When tetragonal CrCo$_2$ZnC (P4/mmm) is calculated with r²SCAN, the Cr magnetic moment is 1.90 Bohr magnetons, the Co magnetic moment is 1.15 Bohr magnetons, the Zn magnetic moment is -0.06 Bohr magnetons and the C magnetic moment is -0.11 Bohr magnetons.
We ran r2SCAN+U+rVV10 on triclinic KCuPuCl$_6$ (P$\bar{1}$) and found that its Cu magnetic moment is -0.25 Bohr magnetons and its Pu magnetic moment is 4.16 Bohr magnetons.
When Ni5Ru (Pmmn) is calculated with r²SCAN, the Ru magnetic moment is 1.55 Bohr magnetons.
We ran r2SCAN+rVV10 on monoclinic Na$_3$MnTi$_2$Te$_6$ (C2/m) and found that its Mn magnetic moment is 4.37 Bohr magnetons and its Ti magnetic moment is 0.67 Bohr magnetons.